Calculated properties

HfO2(-111) (monoclinic, fluorinated, 18.3 F/nm²), one impact of a neutral 5 eV H atom, incident along the normal, aimed at a point 0.1 Å from the highest Hf atom, on a line that passes 0.54 Å from F 1.8 Å above the top and 0.10 Å from Hf at the top, slab at 0 K / r2SCAN molecular dynamics (remark: not checked against measurements; the total energy wasn't well conserved; one trajectory, not a mean) / final kinetic energy of the scattered H atom 4.27 eV / scattered H energy normalized to its incident energy 85.4 %